Task: estimate the LAK on r2SCAN geometries result for an O atom (bonded to 2 In and 2 Ga; 3.94 Å from the defect) at interstitial H (charge -1; as H on metal; nearest metals In at 1.7 Å, Ga at 2.6 Å, In at 2.8 Å, In at 3.0 Å and In at 3.4 Å) in amorphous In-Ga oxide (In:Ga = 2:1) (remark: such values missed their lab check; a learned potential made the glass; usually not the lowest form at this charge; includes a lasting rearrangement of the glass; the sign means little, as η is near 1).
Answer: ¹⁷O quadrupole coupling C_Q (eQV_zz/h) -1.70 MHz

Task: estimate the HSE06 on r2SCAN geometries result for an O atom (bonded to 1 In and 2 Ga; 2.92 Å from the defect) at an O vacancy holding two H (charge 0; as two H on metals; the missing O was bonded to 1 In and 2 Ga; nearest metals Ga at 2.1 Å, In at 2.1 Å, Ga at 2.4 Å, Ga at 3.2 Å and In at 3.7 Å) in amorphous In-Ga-Zn-O (In:Ga:Zn = 3:2:1) (remark: such values missed their lab check; a learned potential made the glass).
Answer: ¹⁷O quadrupole coupling C_Q (eQV_zz/h) 5.49 MHz

Q: What does r2SCAN give for an O atom (bonded to 2 Ga and 1 Zn; 3.13 Å from the defect) at interstitial H (charge +1; as a hydroxyl; nearest metals Ga at 2.4 Å, Zn at 2.6 Å, Ga at 2.7 Å, Zn at 2.9 Å and Ga at 3.1 Å) in amorphous Ga-Zn oxide (Ga:Zn = 1:1) (remark: such values missed their lab check; a learned potential made the glass)?
A: The ¹⁷O quadrupole coupling C_Q (eQV_zz/h) is 4.93 MHz and the EFG tensor asymmetry is 0.76.

Task: estimate the r2SCAN result for an O atom (bonded to 2 Ga and 1 Zn; to 2 Ga and 2 Zn without the defect; 3.10 Å from the defect) at an O vacancy (charge 0; the missing O was bonded to 1 In, 1 Ga and 1 Zn; nearest metals In at 2.3 Å, Zn at 2.3 Å, Ga at 2.6 Å, Ga at 2.6 Å and Zn at 3.2 Å) in amorphous In-Ga-Zn-O (In:Ga:Zn = 1:4:1) (remark: such values missed their lab check; a learned potential made the glass; it may ionize in a larger cell; includes a lasting rearrangement of the glass).
Answer: ¹⁷O quadrupole coupling C_Q (eQV_zz/h) 5.88 MHz and EFG tensor asymmetry 0.13